Calculated properties

r2SCAN+rVV10 run on CdI [R-3m] finished: K0 = 16 GPa
r2SCAN+rVV10 run on KOsO3 [R-3, #148] finished: formation enthalpy = -1.4 eV per atom
r2SCAN+rVV10 run on CaGe4Se5 [P1, #1], (010) face finished: E_surf = 0.3 J/m2
DFT-r2SCAN run on LuAg4 [I4/m, #87] finished: 300 K resistivity of 8-nm-wide square nanowires calculated with the r²SCAN functional = 21.2 μΩ cm
DFT-r2SCAN run on Ba3Zn7O10 [Cmc21, #36] (remark: without LO-TO splitting) finished: maximum zone-center phonon frequency (no LO-TO splitting) = 662 cm⁻¹
DFT-PBEsol run on MgHfNbN3 [Imm2, #44] finished: density ρ = 8.79 g/cm3, decomposition energy (negative if stable) = 75 meV per atom, total DOS at the Fermi energy = 0.29 per eV per atom
r2SCAN+U run on Ba3Cu26O16 [C222, #21] finished: formation enthalpy = -0.9 eV per atom
r2SCAN+U run on triclinic FeVO4, (01-1) face finished: valence band maximum below the vacuum level = 7.3 eV
DFT-r2SCAN run on LiBO2 [P21, #4] finished: modulus of rigidity (G) = 32 GPa, Young modulus = 81 GPa
r2SCAN+rVV10 run on InSb3O6 [Pbca, #61], (100) face finished: valence band maximum below the vacuum level = 6.1 eV
DFT-r2SCAN run on Sc3O4 [Cmmm, #65], (201) face finished: vacuum work function = 1.4 eV
DFT-HSE06 run on Cu2Se [Pca21, #29] finished: calculated smallest direct gap = 0.98 eV [measured: Cu2Se (fluorite, Fm-3m): band gap = 1.2 eV (300 K, direct, uncertain)]
r2SCANh run on Mg2Ti3O8 [P31c, #159] (remark: without LO-TO splitting) finished: maximum zone-center phonon frequency (no LO-TO splitting) = 772 cm⁻¹
r2SCAN+rVV10 run on SnReO3 [R-3, #148], (0001) face finished: valence band maximum below the vacuum level = 4.0 eV
DFT-r2SCAN run on K3Na2LiAsP17 [P1, #1] finished: density ρ = 2.07 g/cm3, decomposition energy (negative if stable) = 19 meV per atom, atomisation energy per atom = 3.16 eV per atom
r2SCAN+U run on Mg6Ni5O12 [P31] finished: mean atomic volume = 9 A^3/atom